Compound  System  Method  Remark  Quadrupole coupling C_Q of ¹⁷O [MHz]  Field-gradient asymmetry η
amorphous In-Zn-O with In:Zn = 1:2  O atom (bonded to 3 In and 1 Zn at 2.07 to 2.31 Å), quenched structure 5, no defects  r2SCAN  such values missed their lab check; a learned potential made the glass  -2.46  0.61